{"formula": "Sr2SbBr", "case": "(001) thin film, ~10 Å thick ({100} of the parent cubic lattice), outermost Sb replaced by Bi", "xc": "MS-B86bl", "E_vac − E_CBM [eV]": 2.54}
{"formula": "Ta2MoO6", "sg": "C2/m", "xc": "PET-OMat-S (machine-learned potential)", "V/N [Å³ per atom]": 12.3}